Computed values

An ordered monolayer of the thiol C6H5F9S (R-SH → RS* + ½ H2, R = 1H,1H,2H,2H-perfluorohexyl) on clean RuAl(110) (molecules packed at 2.66 per nm², 1 to a cell) was studied in optB88-vdW on rev-vdW-DF2 geometries (remark: not checked against measurements; r2SCAN+rVV10's magnetism here may be an artefact), where its reaction energy per molecule relative to the uncoated surface and gas-phase molecules (negative = favorable) equals -2.78 eV.